Formula; Symmetry; System; measured; Functional; Result
Ti-Fe-Pb compound TiFe₂Pb; Fm3̄m; -; -; PET-OMat-S (machine-learned potential); lowest optical phonon frequency at Γ (imaginary shown as negative) 191.8 cm^-1
Heusler TiCo2Al; Fm-3m; +1.2% biaxial strain in the (001) plane; unstrained TiCo2Al (L2_1, Fm-3m): saturation moment per atom = 0.175 μB; DFT (r2SCAN); net magnetization 0.2 μB/atom
Ta-Ru-Al-Zn compound Ta₂Ru₆Al₃Zn; I4mm; -; -; MACE-MPA-0 (machine-learned potential); volume 15 Å3/atom
SnZnS₂ (tin zinc sulfide); R3̄m; -; -; MACE-MPA-0 (machine-learned potential); bulk modulus 69 GPa